Computed values

At the GFN1-xTB (tight binding) level, Ga5P3As2 in R3m shows a G_VRH of 35.36 GPa, a modulus of elasticity (Hill average) of 89.56 GPa, a single-crystal elastic constant C11 of 116.9 GPa, a single-crystal elastic constant C12 of 40.80 GPa, a single-crystal elastic constant C13 of 33.67 GPa and a single-crystal elastic constant C33 of 124.8 GPa.
According to EAM (force field), Al2AgCo2 in R-3m (remark: doubtful: it relaxed to a cell whose proportions differ from the given one's by over 8%) has a G_VRH of 40.70 GPa, a modulus of elasticity (Hill average) of 109.3 GPa, a single-crystal elastic constant C11 of 195.0 GPa, a single-crystal elastic constant C12 of 95.73 GPa, a single-crystal elastic constant C13 of 77.75 GPa and a single-crystal elastic constant C33 of 157.1 GPa.
According to PET-MAD-S 1.6 (machine-learned potential), Cd6S5Se in P3m1 has a G_VRH of 15.27 GPa, a modulus of elasticity (Hill average) of 42.16 GPa, a single-crystal elastic constant C11 of 81.54 GPa, a single-crystal elastic constant C12 of 51.42 GPa, a single-crystal elastic constant C13 of 44.56 GPa and a single-crystal elastic constant C33 of 86.97 GPa.
According to MACE-MPA-0 (machine-learned potential), Al2Ga5YO12 in R3 has a G_VRH of 81.24 GPa, a modulus of elasticity (Hill average) of 213.2 GPa, a single-crystal elastic constant C11 of 328.9 GPa, a single-crystal elastic constant C12 of 163.6 GPa, a single-crystal elastic constant C13 of 108.1 GPa and a single-crystal elastic constant C33 of 299.5 GPa.
At the EAM (force field) level, Pt2Co3Fe in P3m1 shows a G_VRH of 53.41 GPa, a modulus of elasticity (Hill average) of 147.0 GPa, a single-crystal elastic constant C11 of 268.3 GPa, a single-crystal elastic constant C12 of 182.0 GPa, a single-crystal elastic constant C13 of 146.0 GPa and a single-crystal elastic constant C33 of 298.1 GPa.
At the PET-MAD-S 1.6 (machine-learned potential) level, rock salt CdO shows a G_VRH of 55.05 GPa, a modulus of elasticity (Hill average) of 147.0 GPa, a single-crystal elastic constant C11 of 221.6 GPa, a single-crystal elastic constant C12 of 111.6 GPa, a single-crystal elastic constant C44 of 55.08 GPa and a VRH Poisson's ratio of 0.335.
According to PET-OMat-S (machine-learned potential), NbScLu2 in Pmm2 has a G_VRH of 34.29 GPa, a modulus of elasticity (Hill average) of 87.31 GPa, a VRH Poisson's ratio of 0.273, an aggregate compressional wave velocity V_P of 3.647 km s⁻¹, a v_t (polycrystal) of 2.037 km s⁻¹ and a Debye temperature derived from elastic moduli of 232.4 K.
At the PBEsol level, Cd3HgSe3Te in P3m1 shows a G_VRH of 13.89 GPa, a modulus of elasticity (Hill average) of 38.05 GPa, a single-crystal elastic constant C11 of 68.17 GPa, a single-crystal elastic constant C12 of 42.44 GPa, a single-crystal elastic constant C13 of 34.91 GPa and a single-crystal elastic constant C33 of 77.15 GPa.